Al3RuNb8C4 (Imm2), Ta-on-Nb substitution (site 3 of 4), x_Ta = 12.5% by rev-vdW-DF2 => density of electronic states g(E) within roughly 0.4 eV on either side of the Fermi level 0.423 states/eV per atom
Cd5SSe4 (Cm), Al-on-Cd substitution (site 1 of 5), 1-in-15 replacement by DFT (r2SCAN) => calculated largest Eg near the Fermi energy 1.117 eV, calculated E_LUMO − E_HOMO 0.000 eV
AuLa4Br5 (010) surface (C2/m), 4.1 Å thick by HSEsol => ionisation energy 2.77 eV
Cs2SCl4Br2 (100) surface (I4/mmm), 11.1 Å thick by hybrid DFT (HSE06) => average nearest-neighbor distance 2.627 Å, separation of the film's two opposite outermost atomic planes 10.91 Å, minimum nearest-neighbour distance 2.206 Å